Computed values

Within HSE06 hybrid DFT, an Al atom occupying a Li lattice site in ferroelectric lithium metaniobate (R3c, No. 161) (remark: a further charge may be stable) is found to have a highest stable charge state of 2 e and a lower end of the stable charge-state range of 0.00 e.

Cu in an interstitial position in c-boron monoarsenide was studied in DD-RSH-CAM (remark: a lower state may be missing; this method missed its lab check), where its highest stable charge state equals 1 e and its lower end of the stable charge-state range equals 0.00 e.

Within r²SCAN with HSE06 band edges, an Ir atom occupying a Si lattice site in beta-carborundum (remark: a charge may not be stable) is found to have a highest stable charge state of 2 e.

Within r²SCAN+rVV10 with HSE06 band edges, Ni in an interstitial position in indium monophosphide (remark: a lower state may be missing) is found to have a highest stable charge state of 1 e and a lower end of the stable charge-state range of 0.00 e.

Al on Hf's site in HfZrO4 (P21) (an ordered alloy) was studied in HSE06 hybrid DFT (remark: not checked against measurements), where its highest stable charge state equals 1 e and its lower end of the stable charge-state range equals -1 e.

Within r²SCAN with HSE06 band edges, a P atom occupying a Ga lattice site in Al7 Ga1 N8 (Cm, No. 8) (ordered phase of the alloy) (remark: a further charge may be stable) is found to have a highest stable charge state of 2 e and a lower end of the stable charge-state range of 0.00 e.

Within DD-RSH-CAM, Si in an interstitial position in gallium monoarsenide (remark: a lower state may be missing; a further charge may be stable; this method missed its lab check) is found to have a highest stable charge state of 2 e.

A Rh atom occupying an Al lattice site in corundum (aluminum(III) oxide) was studied in DD-RSH-CAM (remark: a further charge may be stable; the carriers may be the host's own; a charge may not be stable), where its highest stable charge state equals 4 e.